| Crystal | Symmetry | Theory | Result |
|---|---|---|---|
| Pd$_{2}$Pt$_{2}$Ba$_{2}$P$_{3}$ | I$\bar{4}$m2 | r2SCAN | energy of formation -1.0 eV per atom |
| Ti$_{2}$HfN$_{3}$ | C2/m | PET-OMat-S (machine-learned potential) | shear modulus (Hill average) 147.1 GPa; Young's modulus (Hill average) 370.2 GPa; Poisson's ratio (Hill average) 0.258; longitudinal speed of sound in a polycrystal 7.332 km/s; transverse speed of sound in a polycrystal 4.185 km/s; elastic Debye temperature 633.9 K |
| ZnSr$_{4}$ | I4/mmm | HSE06 | density of states within about 0.2 eV of the Fermi level 1.000 states/eV per atom; shear modulus (Hill average) 9.97 GPa; Young's modulus (Hill average) 24.38 GPa; elastic constant C11 34.71 GPa; elastic constant C12 0.27 GPa; elastic constant C13 8.76 GPa |
| InRuS$_{4}$ | P2$_{1}$/c | r2SCAN | density 5.120 g/cm³; mean distance to the nearest neighbour 2.329 Å; lattice constant a 5.959 Å; lattice constant b 6.126 Å; lattice constant c 6.302 Å; β of the conventional cell 104.0 ° |